When a neutral Ir vacancy in MoIr2 (space group Pnma) (Ir-rich) is calculated with r2SCAN, the E$_{form}$ is 2.88 eV. We ran r2SCAN on a neutral vacancy on the C sublattice in V$_4$AlC$_3$ MAX phase (C-rich conditions) and found that its E$_{form}$ is 0.33 eV.